Simulation summary

According to DFT-r2SCAN, orthorhombic AlFeV6 in Amm2, #38 has an energy of formation of -0.1 eV per atom.